r2SCAN+rVV10 gives Ru3Te5 (space group C2/c) a computed band gap of 0.1 eV.
hybrid DFT (HSE06) gives Li3Cd8VS12 (space group P-4) a computed band gap of 1.4 eV.
hybrid DFT (HSE06) gives Th2LaAs3Te (space group P2_12_12_1) a computed band gap of 0.6 eV.
DFT (r2SCAN) gives AlInSr2O5 (space group Pnma) a computed band gap of 2.6 eV.
hybrid DFT (HSE06) gives KGa2Te6Cl9 (space group P1) a computed band gap of 2.3 eV.
hybrid DFT (HSE06) gives half-Heusler NbRuSb (space group F-43m) a computed band gap of 1.0 eV.
r2SCAN+rVV10 predicts that MoGeBi (space group Cccm) has a computed band gap of 0.0 eV.
DFT (r2SCAN) predicts that Ga2RuMn (space group Fm-3m) has a computed band gap of 0.0 eV.